First-principles data

A (1 0 0)-oriented surface of tetragonal Ga3 Mg1 Pt1 in I4mm, No. 107 (7.6 Å slab) was studied in MACE-MPA-0 (machine-learned potential), where its γ_surf equals 0.72 J m⁻².
A (1 0 0)-oriented surface of tetragonal Ca1 O8 V2 Zr1 in I-4m2, No. 119 (3.5 Å slab) was studied in HISS+SOC (remark: doubtful: it includes the strain energy of another functional's geometry), where its γ_surf equals 0.66 J m⁻².